With GGA-PBEsol, we obtain for Ta substituting for Hf in HfSb2 (space group P4/nmm) (1 in 8) a density of states within about 0.4 eV of the Fermi energy of 0.351 states/eV per atom. Calculations on a (001) thin film of Ni₃Bi₂Te₂ (about 12 Å thick, orientation given in the ordered crystal's axes, with antimony in place of the outermost bismuth) with GGA-PBEsol yield a computed band gap of 0.0 eV. Calculations on monoclinic Sn₁₁Si (space group C2) with r²SCAN+rVV10 yield an energy at which optical absorption first reaches 10 per micrometre of 0.906 eV, a spectral reflectance at 589 nm of 64.55 %, an optical constant n at 589 nm of 4.876, an extinction coefficient at 589 nm of 4.527, an optical constant n at 193 nm of 0.613 and an extinction coefficient at 193 nm of 2.183. With r²SCANh, we obtain for CaP2O4H4 (space group C2/c) a computed largest energy gap near the Fermi level of 6.906 eV and a computed E_LUMO − E_HOMO of 6.906 eV. Calculations on monoclinic MgCdZn₂Te₄ (space group Cm) with HSE06 yield an average volume per atom of 32 Å3/atom. With optB88-vdW, we obtain for the orthorhombic MoCo₃ (100) surface (space group Pmmn) (6.0 Å thin film) an E_vac − E_F of 4.9 eV. Calculations on a Ga-for-Mn substitution (GaMn) (site 2 of 2) in alpha-manganese molybdate (space group C2/m) (1/4 substitution) with HSE06 (remark: not the ground state; doubtful) yield a computed largest energy gap near the Fermi level of 2.051 eV, a computed E_LUMO − E_HOMO of 0.379 eV, a net magnetic moment of the simulation cell (spin only) of 14 μ_B and a largest on-site spin moment of 4.530 μ_B. Calculations on the tetragonal LaY₂In (100) surface (space group I4̄m2) (4.8 Å thin film) with r²SCAN yield a density of states within about 0.2 eV of the Fermi energy of 1.332 states/eV per atom. With GGA-PBEsol, we obtain for cubic MnRu₂Sb (space group Fm3̄m) a magnetic moment per atom of 1.0 μB per atom. With LDA, we obtain for an Ir-for-Si substitution (IrSi) in 1T-silicon ditelluride (space group P3̄m1) (1/9 substitution) (remark: doubtful: it includes the strain energy of another functional's geometry) an energy of substitution of -1.4 eV. Calculations on a P-for-N substitution (PN) (next to 3 W and 3 Y) in orthorhombic YWN₂ (space group Pnma) (1/16 substitution) with BEEF-vdW yield an energy of substitution of 2.3 eV. Calculations on neutral Ca on the Mg site (CaMg) in rhombohedral CaMg₃Bi₃ (space group R3̄) (28 atoms per supercell) with r²SCAN yield a density of states within about 0.4 eV of the Fermi energy of 0.500 states/eV per atom. Calculations on a Cr-for-Zn substitution (CrZn) in tetragonal ZnGa₂O₄ (zinc gallate) (space group I4₁/amd) (1/4 substitution) with r²SCAN yield a net magnetic moment of the simulation cell (spin only) of 3.959 μ_B. Calculations on Sn substituting for Ge in ZnGeAs2 (space group P-4m2) (1 in 8) with LDA (remark: doubtful: it includes the strain energy of another functional's geometry) yield an energy of substitution of -0.1 eV. Calculations on Sb substituting for Sn (site 2 of 3) in Sn5Te7 (space group P-3m1) (1 in 15) with SCAN+rVV10 (remark: doubtful: it includes the strain energy of another functional's geometry) yield an energy of substitution of 0.2 eV. With LDA, we obtain for the (100) face of orthorhombic AlAsO₄ (aluminum arsenate) (space group Cmmm) (12.0 Å thin film) an E_vac − E_F of 8.1 eV. With r²SCAN+rVV10, we obtain for an isolated sheet of monoclinic TaSn₄S₅Se₅ (space group Cm) (2 monolayers) an energy of cleavage of 0.3 J/m2. Calculations on the (110) surface of Fe2Pt3Ni (space group P4/mmm) (5.7 Å film) with EAM (force field) yield an E_surf of 2.6 J/m2. Calculations on neutral Pt on the Sc site (Pt(Sc)) in tetragonal Sc₂VPt₉ (space group P4/mmm) (24 atoms per supercell) with GGA-PBEsol (remark: doubtful) yield a net magnetic moment of the simulation cell (spin only) of 0.319 μ_B and a largest on-site spin moment of 0.517 μ_B. Calculations on a S-for-Se substitution (SSe) in tetragonal MgCdZn₂Se₄ (space group I4̄2m) (1/16 substitution) with r²SCAN+D4 yield an energy of substitution of -0.3 eV. Calculations on a F-for-Cl substitution (FCl) in rhombohedral RbRuCl₆ (space group R3̄m) (1/24 substitution) with r²SCAN-L (remark: doubtful: it includes the strain energy of another functional's geometry) yield an energy of substitution of -1.4 eV. With r²SCAN, we obtain for Zr substituting for Hf in HfTaB4 (space group P6/mmm) (1 in 4) an energy of substitution of 0.0 eV. With HSE06, we obtain for the hexagonal Sc₃IrGa₂Al₃ (101̄0) surface (space group P6̄2m) (5.7 Å thin film) (remark: doubtful: it includes the strain energy of another functional's geometry) an E_surf of 1.8 J/m2. With HSE06, we obtain for the tetragonal CoPt₅Ni₄ (110) surface (space group P4/mmm) (5.7 Å thin film) (remark: doubtful: it includes the strain energy of another functional's geometry) an E_surf of 1.9 J/m2. Calculations on the rhombohedral Mo₆Ni₇ (101̄1) surface (space group R3̄m) (12.1 Å thin film) with HSE06 yield a computed band gap of 0.0 eV. Calculations on Zr substituting for Sc (11-fold site) in Sc6WSb2 (space group P31m) (1 in 18) with PET-OMat-S+D3(BJ) (machine-learned potential) yield an energy of substitution of 0.3 eV. With BEEF-vdW, we obtain for a Sb-for-Ta substitution (SbTa) in tetragonal Ta₄N₅ (space group I4/m) (1/16 substitution) a density of states within about 0.4 eV of the Fermi energy of 0.205 states/eV per atom. Calculations on neutral Na on the Mo site (NaMo) in rhombohedral NaMoCl₆ (space group R3̄) (32-atom supercell, elemental reference states) with r²SCAN yield an E_f of 4.7 eV. With HISS, we obtain for Hf3Zr3GaSb2 (space group P-62m) an average volume per atom of 21 Å3/atom. With r²SCAN, we obtain for orthorhombic La₃SbO₇ (space group Cmcm) a computed largest energy gap near the Fermi level of 3.645 eV and a computed E_LUMO − E_HOMO of 3.645 eV. Calculations on Sc8SnSiGe2S4 (space group C2/m) with MACE-MPA-0 (machine-learned potential) yield an enthalpy of formation of -1.3 eV per atom. With LDA, we obtain for the orthorhombic Ca₃Zn (100) surface (space group Pnma) (11.8 Å thin film) a density of states within about 0.2 eV of the Fermi energy of 1.030 states/eV per atom.